Task: estimate the HISS result for an O vacancy near the interface of HfO2/SiO2 on Si(001) (model 2) (2.8 Å into the amorphous SiO2 from interface 3, the second interface of SiO2 with HfO2, at a site bonded to 2 Si) (remark: one site in one model; a metastable level in HSE06; the carrier is trapped on other atoms nearby; its rebonding leaves an atom further out short of a bond; the defect moves or rebonds away from this site; not converged with the cell's size; the same calculation in HSE06 missed its lab check).
Answer: Fermi energy relative to the Si VBM at which charge states +2 and +1 are equally stable 0.73 eV

Q: What does hybrid DFT (HSE06) give for a near-interface O vacancy complexed with 2 H atoms at Si$_{4}$O$_{5}$N$_{2}$/Si(001) (in the amorphous Si$_{4}$O$_{5}$N$_{2}$, 4.7 Å away from interface 1) (remark: one site in one model; one charge is only metastable; the passivant doesn't stay bonded at the defect; the defect moves or rebonds away from this site; its rebonding leaves an atom further out short of a bond; this method missed its lab check)?
A: The Fermi energy relative to the Si VBM at which charge states +4 and +3 are equally stable is -1.06 eV and the Fermi energy relative to the Si VBM at which charge states +3 and +2 are equally stable is -0.31 eV.